Computed values

- monoclinic NaRuP2O7 [C2]: r2SCAN shifted to the HSE06 gap refractive index n (λ → ∞) 1.83, ε_∞ 3.35, n at 589 nm 1.94, static electronic birefringence 0.041, refractive-index anisotropy at 589 nm 0.096, direct optical absorption onset E_onset at 1 μm⁻¹ 2.35 eV
- Al2Se2S [Imm2]: r2SCAN+rVV10 shifted to the HSE06 gap refractive index n (λ → ∞) 2.28, ε_∞ 5.18, n at 589 nm 2.37, static electronic birefringence 0.013, refractive-index anisotropy at 589 nm 0.013, Abbe's number 20
- monoclinic Tl2HgSiF6 [C2/m]: r2SCAN shifted to the HSE06 gap refractive index n (λ → ∞) 1.89, ε_∞ 3.56, n at 589 nm 1.96, static electronic birefringence 0.147, refractive-index anisotropy at 589 nm 0.198, Abbe's number 16
- monoclinic C4H8AgNO3S2 [P2_1/c]: r2SCAN+rVV10 shifted to the HSE06 gap refractive index n (λ → ∞) 1.80, ε_∞ 3.23, n at 589 nm 1.84, static electronic birefringence 0.106, refractive-index anisotropy at 589 nm 0.127, Abbe's number 28
- takedaite (Ca3(BO3)2): r2SCAN shifted to the HSE06 gap refractive index n (λ → ∞) 1.71, ε_∞ 2.93, n at 589 nm 1.73, static electronic birefringence 0.091, refractive-index anisotropy at 589 nm 0.095, Abbe's number 63
- monoclinic VP4O12 [C2/c]: r2SCAN+U shifted to the HSE06 gap refractive index n (λ → ∞) 1.74, ε_∞ 3.02, n at 589 nm 1.78, static electronic birefringence 0.164, refractive-index anisotropy at 589 nm 0.211, Abbe's number 20
- triclinic C10H14Cd2Cl4CuN4O8 [P-1]: r2SCAN+rVV10 shifted to the HSE06 gap refractive index n (λ → ∞) 1.67, ε_∞ 2.79, n at 589 nm 1.69, static electronic birefringence 0.253, refractive-index anisotropy at 589 nm 0.271, Abbe's number 39
- Lu4(Te4O10)(SO4)4 [P-1]: r2SCAN shifted to the HSE06 gap refractive index n (λ → ∞) 1.80, ε_∞ 3.22, n at 589 nm 1.82, static electronic birefringence 0.090, refractive-index anisotropy at 589 nm 0.102, Abbe's number 41
- orthorhombic Re2O5(SO4)2 [Pbcm]: r2SCAN+rVV10 shifted to the HSE06 gap refractive index n (λ → ∞) 2.03, ε_∞ 4.10, n at 589 nm 2.10, static electronic birefringence 0.051, refractive-index anisotropy at 589 nm 0.078, Abbe's number 20
- NiBSe3 [C2/m]: r2SCAN+rVV10 shifted to the HSE06 gap refractive index n (λ → ∞) 4.34, ε_∞ 18.9, n at 589 nm 3.91, static electronic birefringence 0.883, refractive-index anisotropy at 589 nm 0.500, direct optical absorption onset E_onset at 1 μm⁻¹ 0.99 eV
- BiCoSnO5 [C2/c]: r2SCAN+U shifted to the HSE06 gap refractive index n (λ → ∞) 2.23, ε_∞ 4.97, n at 589 nm 2.34, static electronic birefringence 0.157, refractive-index anisotropy at 589 nm 0.183, direct optical absorption onset E_onset at 1 μm⁻¹ 2.79 eV
- monoclinic MgVSi2O6 [C2/c]: r2SCAN+U shifted to the HSE06 gap refractive index n (λ → ∞) 1.70, ε_∞ 2.88, n at 589 nm 1.71, static electronic birefringence 0.033, refractive-index anisotropy at 589 nm 0.035, Abbe's number 57
- triclinic RbCoFe2Br8 [P1]: r2SCAN+U+rVV10 shifted to the HSE06 gap refractive index n (λ → ∞) 1.96, ε_∞ 3.85, n at 589 nm 2.09, static electronic birefringence 0.035, refractive-index anisotropy at 589 nm 0.065, direct optical absorption onset E_onset at 1 μm⁻¹ 1.68 eV
- triclinic C14H14N2O2S2 [P-1]: r2SCAN+rVV10 shifted to the HSE06 gap refractive index n (λ → ∞) 1.79, ε_∞ 3.19, n at 589 nm 1.84, static electronic birefringence 0.211, refractive-index anisotropy at 589 nm 0.228, Abbe's number 21
- trigonal Ba3Lu2IrO9 [P-3m1]: r2SCAN shifted to the HSE06 gap refractive index n (λ → ∞) 2.35, ε_∞ 5.50, n at 589 nm 3.12, static electronic birefringence 0.051, refractive-index anisotropy at 589 nm 0.577, direct optical absorption onset E_onset at 1 μm⁻¹ 1.88 eV
- triclinic ReF7 [P-1]: r2SCAN+rVV10 shifted to the HSE06 gap refractive index n (λ → ∞) 1.76, ε_∞ 3.11, n at 589 nm 1.80, static electronic birefringence 0.043, refractive-index anisotropy at 589 nm 0.048, Abbe's number 28
- tetragonal KNaPrTaO5 [P4/nmm]: r2SCAN shifted to the HSE06 gap refractive index n (λ → ∞) 1.83, ε_∞ 3.35, n at 589 nm 1.86, static electronic birefringence 0.005, refractive-index anisotropy at 589 nm 0.007, Abbe's number 43
- orthorhombic SrC2 [Immm]: r2SCAN shifted to the HSE06 gap refractive index n (λ → ∞) 1.87, ε_∞ 3.49, n at 589 nm 1.92, static electronic birefringence 0.286, refractive-index anisotropy at 589 nm 0.323, Abbe's number 25
- Ca2BN2Br [R-3m]: r2SCAN shifted to the HSE06 gap refractive index n (λ → ∞) 1.88, ε_∞ 3.55, n at 589 nm 1.92, static electronic birefringence 0.149, refractive-index anisotropy at 589 nm 0.166, Abbe's number 31
- monoclinic Ce2OBr3 [C2/m]: r2SCAN+rVV10 shifted to the HSE06 gap refractive index n (λ → ∞) 2.31, ε_∞ 5.35, n at 589 nm 2.00, static electronic birefringence 0.064, refractive-index anisotropy at 589 nm 0.482, direct optical absorption onset E_onset at 1 μm⁻¹ 1.53 eV
- tetragonal RaCuSi2O6 [I4/mmm]: r2SCAN shifted to the HSE06 gap refractive index n (λ → ∞) 1.67, ε_∞ 2.80, n at 589 nm 1.69, static electronic birefringence 0.040, refractive-index anisotropy at 589 nm 0.047, Abbe's number 48
- monoclinic K5PaSe5 [C2/m]: r2SCAN+rVV10 shifted to the HSE06 gap refractive index n (λ → ∞) 2.07, ε_∞ 4.29, n at 589 nm 2.26, static electronic birefringence 0.031, refractive-index anisotropy at 589 nm 0.133, direct optical absorption onset E_onset at 1 μm⁻¹ 2.69 eV
- orthorhombic ZnSb2O3Cl2 [Pnma]: r2SCAN+rVV10 shifted to the HSE06 gap refractive index n (λ → ∞) 2.00, ε_∞ 3.98, n at 589 nm 2.05, static electronic birefringence 0.040, refractive-index anisotropy at 589 nm 0.046, Abbe's number 27
- Cs3Cd(NO3)I4 [Pnma]: r2SCAN+rVV10 shifted to the HSE06 gap refractive index n (λ → ∞) 1.82, ε_∞ 3.30, n at 589 nm 1.86, static electronic birefringence 0.056, refractive-index anisotropy at 589 nm 0.062, Abbe's number 24